Calculated properties

TiVMoCo in F-43m, neutral Co-on-Mo antisite, 32-atom cell; r²SCAN+rVV10; density of states within about 0.4 eV of the Fermi energy: 0.634 states/eV per atom; spin polarization P close to the Fermi level: 33.62 %; total spin moment m_s of the cell: 4.375 μB; largest local magnetic moment (spin contribution): 1.506 μB
Ag2Ba3 in R-3; optB88-vdW; density of states within about 0.4 eV of the Fermi energy: 0.881 states/eV per atom